Computed values

A Li-for-C substitution in 4H-carborundum [P63mc, hexagonal] (4H polytype, quasi-cubic (k) C site, charge +3, Li relaxed off the site, like an interstitial beside a vacancy) was studied in HSE (remark: from a small supercell, whose images affect the defect strongly), where its distance from Li to C (the nearest C among the neighbors of Li and of its starting site) equals 1.92 Å, its stretching force constant between Li and C (the nearest C among the neighbors of Li and of its starting site) equals 5.1 eV/Å², its distance from Li to C (the 2nd to 3rd nearest C among the neighbors of Li and of its starting site) equals 1.95 Å, its stretching force constant between Li and C (the 2nd to 3rd nearest C among the neighbors of Li and of its starting site) equals 4.4 eV/Å², its distance from Li to Si (the 2 nearest Si among the neighbors of Li and of its starting site) equals 2.29 Å and its stretching force constant between Li and Si (the 2 nearest Si among the neighbors of Li and of its starting site) equals 4.9 eV/Å².